First-principles data

- CaPd₂PtB (calcium palladium platinum boride) (#99): DFT-r2SCAN reflectance (450 nm) 56 %, reflectance (550 nm) 55 %, reflectance (633 nm) 52 %, reflectance (650 nm) 52 %
- NdAgAs₂ (neodymium silver arsenide) (#129): DFT-r2SCAN reflectance (450 nm) 39 %, reflectance (550 nm) 44 %, reflectance (633 nm) 45 %, reflectance (650 nm) 46 %
- CaHfZn (P4/nmm): DFT-r2SCAN reflectance (450 nm) 51 %, reflectance (550 nm) 51 %, reflectance (633 nm) 57 %, reflectance (650 nm) 59 %
- Rh-Ir-In compound Rh₅IrIn₆ (#10): DFT-r2SCAN reflectance (450 nm) 45 %, reflectance (550 nm) 48 %, reflectance (633 nm) 49 %, reflectance (650 nm) 50 %
- Sc3IrIn3Ge2 (P-62m): DFT-r2SCAN reflectance (450 nm) 52 %, reflectance (550 nm) 46 %, reflectance (633 nm) 50 %, reflectance (650 nm) 50 %
- ScZr4Rh (C2/m): DFT-r2SCAN reflectance (450 nm) 55 %, reflectance (550 nm) 57 %, reflectance (633 nm) 60 %, reflectance (650 nm) 60 %
- La₃MgC₄ (lanthanum magnesium carbide) (#12): DFT-r2SCAN reflectance (450 nm) 41 %, reflectance (550 nm) 43 %, reflectance (633 nm) 43 %, reflectance (650 nm) 43 %
- Ta-V-Mo compound Ta₅VMo₆ (#71): DFT-r2SCAN reflectance (450 nm) 54 %, reflectance (550 nm) 52 %, reflectance (633 nm) 55 %, reflectance (650 nm) 56 %
- Mg8InGa2 (P-1): DFT-r2SCAN reflectance (450 nm) 87 %, reflectance (550 nm) 86 %, reflectance (633 nm) 85 %, reflectance (650 nm) 85 %
- Ti-Pd-In compound Ti₂Pd₂In (#136): DFT-r2SCAN reflectance (450 nm) 53 %, reflectance (550 nm) 60 %, reflectance (633 nm) 61 %, reflectance (650 nm) 61 %
- La5AsTe4 (I4/mmm): r2SCAN+rVV10 reflectance (450 nm) 20 %, reflectance (550 nm) 20 %, reflectance (633 nm) 18 %, reflectance (650 nm) 17 %
- CsIr₂Sb₂ (cesium iridium antimonide) (#139): r2SCAN+rVV10 reflectance (450 nm) 37 %, reflectance (550 nm) 42 %, reflectance (633 nm) 41 %, reflectance (650 nm) 41 %